Simulation summary

* TlVO<sub>2</sub> in P2<sub>1</sub>2<sub>1</sub>2<sub>1</sub>: PBE+U largest atomic spin magnetic moment 1.900 μB
* Cu2CoSe3 in P-6m2: HSE largest atomic spin magnetic moment 2.411 μB
* Mg2LaMnAl2 in Cmcm: GGA-PBE largest atomic spin magnetic moment 3.410 μB
* Ca<sub>2</sub>LaFeO<sub>6</sub> in R-3, -3.6% biaxial strain in the (0001) plane, other dimensions held: GGA-PBE largest atomic spin magnetic moment 2.280 μB, strain energy 38.27 meV/atom, average in-plane normal stress (+ tensile, − compressive) -13.74 GPa